Zn4Ir4YLa3Ca4 (C2, #5) by r2SCAN+SOC (remark: doubtful: it includes the strain energy of another functional's geometry) → enthalpy of mixing ΔH_mix from the Amm2 end members CaLaIrZn and CaYIrZn 1.130 meV atom⁻¹